First-principles data

Ti4CuO2 (P63/mmc) by r²SCAN => incompressibility 177 GPa